The band of the antisymmetric C-H stretch of CH3 bonded to Si (6 modes per cell) at the reacting site before the step O-SiMe3* + [AlMe2(OiPr)]2 → O-Al2Me3(OiPr)2* + SiMe4 (earlier: SiMe3(NMe2) binds at O-H and loses NMe2 as HNMe2) on SiO2(101) (α-cristobalite, 4.9 single silanols/nm²) (1.6 nm² cell) was studied in r²SCAN+rVV10 (remark: such values missed their lab check in r2SCAN+rVV10), where its harmonic wavenumber of the band's lowest mode equals 3089 cm-1, its harmonic wavenumber of the band's highest mode equals 3098 cm-1, its harmonic wavenumber (as seen by a field normal to the surface) equals 3097 cm-1 and its harmonic wavenumber (as seen by a field parallel to the surface) equals 3091 cm-1.
Within r²SCAN+rVV10, the band of the rock of CH3 bonded to N (mixed with the antisymmetric N-C stretch of CH3 bonded to N; the 3rd highest in wavenumber of 3 such; 2 modes per cell) at the reacting site before the step NMe2* → NMe* + CH3* (earlier: NMe2 is adsorbed alone) on bare (0001)-oriented Ru (1.0 nm² cell) (remark: such values missed their lab check in r2SCAN+rVV10) is found to have a harmonic wavenumber of the band's lowest mode of 1039 cm-1 and a harmonic wavenumber of the band's highest mode of 1063 cm-1.
The band of the antisymmetric C-H stretch of CH3 bonded to Si (2 modes per cell) at the reacting site before the step Cl* + SiMe3* → SiMe3Cl (earlier: SiMe3Cl dissociates at its bond to Cl) on bare (110)-oriented Mo (1.1 nm² cell) was studied in r²SCAN+rVV10 (remark: such values missed their lab check in r2SCAN+rVV10), where its harmonic wavenumber of the band's lowest mode equals 3083 cm-1 and its harmonic wavenumber of the band's highest mode equals 3109 cm-1.
Within r²SCAN+rVV10, the band of the rock of CH3 bonded to Si (mixed with the antisymmetric Si-C stretch of CH3 bonded to Si; the 3rd highest in wavenumber of 3 such; 2 modes per cell) at the reacting site after the step O-H* + SiMe3(NMe2) → O-SiMe3* + HNMe2 on hydroxylated (1-102) face of α-Al2O3 with 4.1 singly coordinated and 4.1 multiply coordinated OH groups per nm² (1.2 nm² cell) (remark: such values missed their lab check in r2SCAN+rVV10; the product may have lower forms) is found to have a harmonic wavenumber of the band's lowest mode of 662 cm-1 and a harmonic wavenumber of the band's highest mode of 678 cm-1.
The band of the C-N stretch of N bonded to C and Mo (mixed with the Mo-N stretch of N bonded to C and Mo; the 3rd highest in wavenumber of 3 such; 2 modes per cell) at the reacting site after the step Si-H* + Mo(NtBu)2(NMe2)2 → Si-Mo(NtBu)2(NMe2)* + HNMe2 on H–Si(100)(2×1) with one Si–H bond per dimer atom (1.2 nm² cell) was studied in r²SCAN+rVV10 (remark: the product may have lower forms), where its harmonic wavenumber of the band's lowest mode equals 592 cm-1 and its harmonic wavenumber of the band's highest mode equals 621 cm-1.
The band of the Si-N stretch of NH2 bonded to Si (mixed with the motion of the slab's own bonds; 5 modes per cell) at the reacting site before the step N-H* + Hf(NMe2)4 → N-Hf(NMe2)3* + HNMe2 on β-Si3N4(0001) with surface densities of 6.0 nm⁻² for NH2 and 6.0 nm⁻² for NH (1.5 nm² cell) was studied in r²SCAN+rVV10 (remark: such values missed their lab check in r2SCAN+rVV10), where its harmonic wavenumber of the band's lowest mode equals 824 cm-1, its harmonic wavenumber of the band's highest mode equals 848 cm-1, its harmonic wavenumber (as seen by a field normal to the surface) equals 848 cm-1 and its harmonic wavenumber (as seen by a field parallel to the surface) equals 831 cm-1.
The band of the rock of CH3 bonded to N (mixed with the antisymmetric N-C stretch of CH3 bonded to N; the 3rd highest in wavenumber of 3 such; 6 modes per cell) at the reacting site after the step Ge-H* + Hf(NMe2)4 → Ge-Hf(NMe2)3* + HNMe2 on Ge(111), with one H on each top Ge atom (1.2 nm² cell) was studied in r²SCAN+rVV10 (remark: the product may have lower forms), where its harmonic wavenumber of the band's lowest mode equals 1077 cm-1 and its harmonic wavenumber of the band's highest mode equals 1095 cm-1.
Within r²SCAN+rVV10, the band of the torsion of CH3 bonded to N (mixed with the motion of the slab's own bonds; 5 modes per cell) at the reacting site after the step Hf(NMe2)4 → Hf(NMe2)3* + NMe2* on bare (10-10) surface of AlN (0.9 nm² cell) (remark: the product may have lower forms; less sure, as it couples to atoms that were held) is found to have a harmonic wavenumber of the band's lowest mode of 317 cm-1 and a harmonic wavenumber of the band's highest mode of 381 cm-1.
The band of the O-H stretch of OH bonded to Ga and In (2 modes per cell) at the reacting site before the step O-H* + O-AlCl2* → (O)2AlCl* + HCl (earlier: AlCl3 monomer binds at O-H and loses Cl as HCl) on amorphous InGaZnO4 with a surface OH density of 6.9 nm⁻² (1.2 nm² cell) was studied in r²SCAN+rVV10 (remark: such values missed their lab check in r2SCAN+rVV10; one small patch, and a learned potential made the glass; other bonds also changed, which the equation doesn't show), where its harmonic wavenumber of the band's lowest mode equals 3749 cm-1, its harmonic wavenumber of the band's highest mode equals 3773 cm-1, its harmonic wavenumber (as seen by a field normal to the surface) equals 3765 cm-1 and its harmonic wavenumber (as seen by a field parallel to the surface) equals 3753 cm-1.
Within r²SCAN+rVV10, the band of the bend of OH bonded to two Hf (the 2nd highest in wavenumber of 4 such; 2 modes per cell) at the reacting site after the step (O)2HfCl2* + H2O → (O)2HfCl(OH)* + HCl (earlier: HfCl4 binds at O-H and loses Cl as HCl, then the grafted group loses Cl as HCl to another O-H) on hydroxylated monoclinic HfO2(-111), with 2.3 terminal OH and 2.3 bridging OH per nm² (1.3 nm² cell) (remark: such values missed their lab check in r2SCAN+rVV10; the product may have lower forms) is found to have a harmonic wavenumber of the band's lowest mode of 924 cm-1 and a harmonic wavenumber of the band's highest mode of 929 cm-1.
The band of the antisymmetric C-H stretch of CH3 bonded to Pt (4 modes per cell) at the reacting site after the step Pt(MeCp)Me3 → Pt(MeCp)Me2* + Me* on bare Ir(111) (1.0 nm² cell) was studied in r²SCAN+rVV10 (remark: such values missed their lab check in r2SCAN+rVV10; other bonds also changed, which the equation doesn't show; the product may have lower forms), where its harmonic wavenumber of the band's lowest mode equals 3095 cm-1 and its harmonic wavenumber of the band's highest mode equals 3118 cm-1.